ωB97X-D3(BJ) gives gaseous PdCp(OH)⁺ (doublet, cation of: (cyclopentadienyl)(hydroxo)palladium) a Hirshfeld charge on the Pd atom of 0.84 e, a Hirshfeld charge on the cyclopentadienyl ligand of 0.36 e, a Hirshfeld charge on the hydroxo ligand of -0.20 e, a Hirshfeld spin population on the Pd atom of 0.46, a Hirshfeld spin population on the cyclopentadienyl ligand of 0.35 and a Hirshfeld spin population on the hydroxo ligand of 0.19.
ωB97X-D3(BJ) predicts that gaseous Pd(allyl)H⁻ (doublet, anion of: (allyl)hydridopalladium) has a Hirshfeld charge on the Pd atom of 0.16 e, a Hirshfeld charge on the allyl ligand of -0.76 e, a Hirshfeld charge on the lone H on the central Pd of -0.40 e, a Hirshfeld spin population on the Pd atom of 0.64, a Hirshfeld spin population on the allyl ligand of 0.32 and a Hirshfeld spin population on the lone H on the central Pd of 0.04.
ωB97X-D3(BJ) predicts that gaseous PdH (name: palladium monohydride) has a Hirshfeld charge on the Pd atom of 0.19 e, a Hirshfeld charge on the H atom of -0.19 e, a Hirshfeld spin population on the Pd atom of 0.85 and a Hirshfeld spin population on the H atom of 0.15.
ωB97X-D3(BJ) predicts that gaseous PdCl2(PMe3)⁺ (doublet, cation of: dichloro(trimethylphosphine)palladium) has a Hirshfeld charge on the Pd atom of 0.69 e, a least positive Hirshfeld charge on one Cl atom of -0.19 e, a most positive Hirshfeld charge on one Cl atom of -0.18 e, a Hirshfeld charge on the trimethylphosphine ligand of 0.67 e, a Hirshfeld spin population on the Pd atom of 0.54 and a lowest Hirshfeld spin population on one Cl atom of 0.21.
ωB97X-D3(BJ) predicts that gaseous Pd(OAc)⁺ (singlet, cation of: (acetato)palladium) has a Hirshfeld charge on the Pd atom of 0.90 e and a Hirshfeld charge on the acetato ligand of 0.10 e.